First-principles data

crystal  symmetry  case  theory  total spin magnetic moment of the cell [μB]  maximum spin magnetic moment on a single atom [μB]
NbCu$_3$S$_2$Te$_2$  #35  Te-site Cl, 1 in 8  r2SCAN meta-GGA  1  0.564
cesium uranate (Cs$_2$UO$_4$)  #139  U-site vanadium, 1 in 5  GGA-PBEsol  0.913  0.086